First-principles data

adsorbate-free Co (0001) facet, surface Co atom (bonded to 9 Co, and to Al of the adsorbate; level with the adsorbate-free surface's top heavy atom) beside intact adsorbed AlMe2Cl, coverage 1.19 per nm² | PBEsol ΔSCF on r2SCAN+rVV10 geometries (remark: its lab check passed, but had no case like this; partly dissociated, with a bond stretched by over 18%; its calibration, in a metal, may not carry over; at best metastable, as a reacted form is lower; about the mean of a spin-split line) | Co 2p3/2 core-level binding energy (CLBE, Fermi-level reference, aligned to one measured peak) 778.21 eV